Q: What does HSE06 hybrid DFT give for a near-interface Si dangling bond with three C back-bonds at SiO2 on both polar faces of 4H-SiC, in model 2 (0.7 Å into the 4H-SiC from interface 1, the Si face, (0001), of 4H-SiC against SiO2, total charge 0, reaction: Si• + H2 → Si-H + H) (remark: one path at one site in one model; this method missed its lab check)?
A: The forward reaction barrier is 0.61 eV, the reverse reaction barrier is 0.04 eV and the total-energy change from initial to final state is 0.57 eV.

Q: What does r2SCAN meta-GGA give for a near-interface Si dangling bond with three O back-bonds at SiO2/Si-strained Si0.75Ge0.25(001) (3.6 Å into the amorphous SiO2 from interface 2, total charge 0, reaction: Si-Cl + H2O → Si-OH + HCl) (remark: one path at one site in one model; the reactants have a lower arrangement; not checked against measurements)?
A: The forward reaction barrier is 1.14 eV and the total-energy change from initial to final state is -0.19 eV.

Task: estimate the HSE06 hybrid DFT result for V_O near the a-SiO2/a-InGaZnO4 interface, model 2 (1.8 Å into the amorphous SiO2 from interface 1, total charge 0, reaction: Si-Si + H2O → Si-OH + H-Si) (remark: one path at one site in one model; the bonds that change differ from those named; may include a change elsewhere in the stack; more than one step, with one saddle converged; not checked against measurements).
Answer: forward reaction barrier 0.49 eV and reverse reaction barrier 2.67 eV

Q: What does RPBE give for a near-interface V_O at Si(001)/SiO2, interface model 2 (1.4 Å into the Si from interface 1, total charge 0, reaction: Si-Si + H2O → Si-OH + H-Si) (remark: one path at one site in one model; may include a change elsewhere in the stack; not checked against measurements)?
A: The forward reaction barrier is 1.22 eV, the reverse reaction barrier is 1.14 eV and the total-energy change from initial to final state is 0.08 eV.